{"compound": "molybdenum (Mo)", "system": "(111)-cut slab, thickness ~13 Å, Au replacing the outermost Mo atoms", "method": "PBE", "mean density of states in a window of roughly ±0.2 eV centred on EF [states/eV per atom]": 0.712}
{"compound": "ordered Ga0.25Al0.75As0.75Sb0.25", "space_group": "Cm", "method": "PET-OMAD-S (machine-learned potential)", "Hill-averaged shear modulus GH [GPa]": 34.14, "Hill Young's modulus EH [GPa]": 86.48}